{"formula": "TiCuAs", "sg": "P63/mmc, hexagonal", "xc": "PBE", "density [g/cm³]": 6.788, "mean distance to the nearest neighbour [Å]": 2.467, "lattice constant a [Å]": 3.953, "lattice constant c [Å]": 6.736, "mean distance from the As site to its 11 nearest neighbours [Å]": 2.782}
{"formula": "SiSn", "sg": "Fm-3m, cubic", "case": "(001) biaxial strain, ε = -1.5%", "xc": "PBE", "density [g/cm³]": 5.552, "mean distance to the nearest neighbour [Å]": 2.784, "shortest distance from Si to its first shell of neighbours [Å]": 2.784, "longest distance from Si to its first shell of neighbours [Å]": 2.832, "strain normal to the (001) plane [%]": 0.182}
{"formula": "BaSrZr2O6", "sg": "Fm-3m, cubic", "xc": "PBEsol", "density [g/cm³]": 5.793, "mean distance to the nearest neighbour [Å]": 2.254, "lattice constant a [Å]": 8.326, "mean distance from the Zr site to its 6 nearest neighbours [Å]": 2.082}
{"formula": "LaCrO3", "sg": "P63/mmc, hexagonal", "xc": "PBE", "density [g/cm³]": 5.545, "mean distance to the nearest neighbour [Å]": 2.053, "lattice constant a [Å]": 3.741, "lattice constant c [Å]": 11.81, "shortest distance from Cr to another atom [Å]": 1.902, "experiment": "LaCrO3 (perovskite, Pnma): density = 6.74 g/cm³"}
{"formula": "Cs4SnWCl12", "sg": "P4/mmm, tetragonal", "xc": "PBEsol", "density [g/cm³]": 3.901, "mean distance to the nearest neighbour [Å]": 2.678, "lattice constant a [Å]": 7.226, "lattice constant c [Å]": 10.27, "mean distance from the W site to its 6 nearest neighbours [Å]": 2.364}
{"formula": "TaMo2", "sg": "P-3m1, trigonal", "xc": "PBE", "density [g/cm³]": 12.50, "mean distance to the nearest neighbour [Å]": 2.759, "lattice constant a [Å]": 4.511, "lattice constant c [Å]": 2.810, "mean distance from the Ta site to its 8 nearest neighbours [Å]": 2.785}
{"formula": "Zn3Cd3STe5", "sg": "Pmmm, orthorhombic", "xc": "PBE", "density [g/cm³]": 6.594, "mean distance to the nearest neighbour [Å]": 2.858, "lattice constant a [Å]": 4.039, "lattice constant b [Å]": 5.957, "lattice constant c [Å]": 12.60, "mean distance from the Zn site to its 6 nearest neighbours [Å]": 2.936}
{"formula": "KAgH2O2", "sg": "Pm, monoclinic", "xc": "PBEsol", "density [g/cm³]": 3.845, "mean distance to the nearest neighbour [Å]": 1.456, "lattice constant a [Å]": 3.060, "lattice constant b [Å]": 4.117, "lattice constant c [Å]": 6.378, "β of the conventional cell [°]": 103.4}
{"formula": "Al2ScInN4", "sg": "R3m, rhombohedral", "xc": "PBE", "density [g/cm³]": 5.408, "mean distance to the nearest neighbour [Å]": 2.150, "lattice constant a [Å]": 3.081, "lattice constant c [Å]": 30.23, "mean distance from the Al site to its 6 nearest neighbours [Å]": 2.114}
{"formula": "TiSSe", "sg": "P2/m", "xc": "r2SCAN+D3(BJ)", "density [g/cm³]": 4.296, "mean distance to the nearest neighbour [Å]": 2.459, "lattice constant a [Å]": 5.921, "lattice constant b [Å]": 3.458, "lattice constant c [Å]": 6.000, "β of the conventional cell [°]": 90.97}
{"formula": "BiTaO4", "sg": "Cmmm, orthorhombic", "xc": "PBE", "density [g/cm³]": 8.639, "mean distance to the nearest neighbour [Å]": 2.057, "lattice constant a [Å]": 7.257, "lattice constant b [Å]": 7.396, "lattice constant c [Å]": 3.251, "mean distance from the Bi site to its 6 nearest neighbours [Å]": 2.361, "experiment": "BiTaO4 (phase not stated): density = 9.149 g/cm³ (from XRD lattice parameters)"}
{"formula": "Rb2ReF6", "sg": "P-3m1, trigonal", "xc": "PBE", "density [g/cm³]": 4.844, "mean distance to the nearest neighbour [Å]": 2.218, "lattice constant a [Å]": 6.156, "lattice constant c [Å]": 4.921, "mean distance from the Re site to its 6 nearest neighbours [Å]": 1.980, "experiment": "a = 6.01, c = 4.77 Å (trigonal)"}
{"formula": "MgZnO2", "sg": "P3m1, trigonal", "xc": "LDA", "density [g/cm³]": 4.453, "mean distance to the nearest neighbour [Å]": 1.943, "lattice constant a [Å]": 3.220, "lattice constant c [Å]": 5.052, "shortest distance from Zn to another atom [Å]": 1.945}
{"formula": "Pb2ZrSnO6", "sg": "R3m, rhombohedral", "xc": "PBE", "density [g/cm³]": 8.146, "mean distance to the nearest neighbour [Å]": 2.139, "lattice constant a [Å]": 5.888, "lattice constant c [Å]": 14.67, "shortest distance from Pb to another atom [Å]": 2.465}
{"formula": "GeScSbSe4", "sg": "R3m, rhombohedral", "xc": "PBE+D3(BJ)", "density [g/cm³]": 5.585, "mean distance to the nearest neighbour [Å]": 2.672, "lattice constant a [Å]": 3.864, "lattice constant c [Å]": 38.31, "mean distance from the Sc site to its 3 nearest neighbours [Å]": 2.588}
{"formula": "A15 Ti3Pt", "xc": "r2SCAN", "density [g/cm³]": 8.864, "mean distance to the nearest neighbour [Å]": 2.587, "lattice constant a [Å]": 5.025, "mean distance from the Pt site to its 12 nearest neighbours [Å]": 2.809, "experiment": "a = 5.033 Å (A15)"}
{"formula": "IrCoNiSi6", "sg": "Imm2, orthorhombic", "xc": "PBE", "density [g/cm³]": 6.348, "mean distance to the nearest neighbour [Å]": 2.343, "lattice constant a [Å]": 3.870, "lattice constant b [Å]": 5.560, "lattice constant c [Å]": 11.63, "mean distance from the Ir site to its 8 nearest neighbours [Å]": 2.463}
{"formula": "ZrGeSi4O12", "sg": "C2, monoclinic", "xc": "PBEsol", "density [g/cm³]": 3.047, "mean distance to the nearest neighbour [Å]": 1.651, "lattice constant a [Å]": 9.195, "lattice constant b [Å]": 4.906, "lattice constant c [Å]": 11.31, "β of the conventional cell [°]": 90.45}
{"formula": "CrNiSTe", "sg": "P3m1, trigonal", "xc": "PBEsol", "density [g/cm³]": 7.005, "mean distance to the nearest neighbour [Å]": 2.454, "lattice constant a [Å]": 3.571, "lattice constant c [Å]": 5.804, "mean distance from the Ni site to its 7 nearest neighbours [Å]": 2.510}
{"formula": "CuS", "sg": "F-43m", "xc": "r2SCAN", "density [g/cm³]": 4.610, "mean distance to the nearest neighbour [Å]": 2.236, "lattice constant a [Å]": 5.165, "mean distance from the S site to its 4 nearest neighbours [Å]": 2.236, "experiment": "CuS (hexagonal, P63/mmc): density = 4.6 g/cm³ (298 K); CuS (zincblende, F-43m): a = 5.387 Å (film, electron diffraction)"}
{"formula": "AgGaSSe", "sg": "C2, monoclinic", "case": "C2 configuration", "xc": "PBE", "density [g/cm³]": 4.986, "mean distance to the nearest neighbour [Å]": 2.431, "lattice constant a [Å]": 8.371, "lattice constant b [Å]": 10.97, "lattice constant c [Å]": 8.373, "β of the conventional cell [°]": 90.03}
{"formula": "CsNaMnF6", "sg": "F-43m, cubic", "xc": "PBEsol", "density [g/cm³]": 3.546, "mean distance to the nearest neighbour [Å]": 2.082, "lattice constant a [Å]": 8.474, "mean distance from the Na site to its 12 nearest neighbours [Å]": 3.011}
{"formula": "Ba2TaSnO6", "sg": "P4/mmm", "xc": "LDA", "density [g/cm³]": 7.729, "mean distance to the nearest neighbour [Å]": 2.172, "lattice constant a [Å]": 5.934, "lattice constant c [Å]": 4.090, "mean distance from the Ba site to its 12 nearest neighbours [Å]": 2.945}
{"formula": "hexagonal Co2Ge", "sg": "P63/mmc", "xc": "r2SCAN", "density [g/cm³]": 9.441, "mean distance to the nearest neighbour [Å]": 2.347, "lattice constant a [Å]": 3.957, "lattice constant c [Å]": 4.942, "mean distance from the Co site to its first shell of neighbours [Å]": 2.539, "experiment": "density = 8.91 g/cm³ (hexagonal), a = 3.93, c = 5 Å (NiAs type, composition may deviate from nominal)"}
{"formula": "Re2SSe3", "sg": "P3m1, trigonal", "xc": "PBE+D3(BJ)", "density [g/cm³]": 9.690, "mean distance to the nearest neighbour [Å]": 2.480, "lattice constant a [Å]": 3.170, "lattice constant c [Å]": 12.63, "mean distance from the Re site to its 6 nearest neighbours [Å]": 2.500}
{"formula": "MoN", "sg": "P63mc, hexagonal", "xc": "PBEsol", "density [g/cm³]": 7.940, "mean distance to the nearest neighbour [Å]": 1.967, "lattice constant a [Å]": 2.927, "lattice constant c [Å]": 6.199, "shortest distance from Mo to another atom [Å]": 1.967, "experiment": "MoN (hexagonal): density = 9.2 g/cm³ (298 K)"}
{"formula": "In4GaNAs4", "sg": "I4mm, tetragonal", "xc": "PBE", "density [g/cm³]": 6.509, "mean distance to the nearest neighbour [Å]": 2.541, "lattice constant a [Å]": 3.878, "lattice constant c [Å]": 28.59, "mean distance from the N site to its 6 nearest neighbours [Å]": 2.526}
{"formula": "GaRu2Al", "sg": "Fm-3m", "xc": "PBEsol", "density [g/cm³]": 9.354, "mean distance to the nearest neighbour [Å]": 2.583, "lattice constant a [Å]": 5.965, "mean distance from the Ru site to its 8 nearest neighbours [Å]": 2.583}
{"formula": "InGaAlP3", "sg": "P3m1, trigonal", "xc": "PBE", "density [g/cm³]": 3.721, "mean distance to the nearest neighbour [Å]": 2.414, "lattice constant a [Å]": 3.987, "lattice constant c [Å]": 19.73, "mean distance from the P site to its 4 nearest neighbours [Å]": 2.452}
{"formula": "ZnSnO2", "sg": "P4/nmm, tetragonal", "xc": "rev-vdW-DF2", "density [g/cm³]": 5.250, "mean distance to the nearest neighbour [Å]": 2.141, "lattice constant a [Å]": 3.942, "lattice constant c [Å]": 8.796, "mean distance from the Zn site to its 4 nearest neighbours [Å]": 2.012}
{"formula": "KRhIn", "sg": "F-43m", "xc": "PBE", "density [g/cm³]": 5.346, "mean distance to the nearest neighbour [Å]": 2.959, "lattice constant a [Å]": 6.833, "mean distance from the Rh site to its 8 nearest neighbours [Å]": 2.959}
{"formula": "Sb2AlNP2", "sg": "P3m1, trigonal", "xc": "PBEsol", "density [g/cm³]": 4.584, "mean distance to the nearest neighbour [Å]": 2.340, "lattice constant a [Å]": 3.773, "lattice constant c [Å]": 10.18, "mean distance from the Sb site to its first shell of neighbours [Å]": 2.375}